zinc iodide (ZnI2) (space group P-3m1, No. 164) by LDA => cell volume per atom 29.7 Å3/atom
Nb-Ni compound NbNi (space group P4/mmm, No. 123) by PBEsol => cell volume per atom 13.8 Å3/atom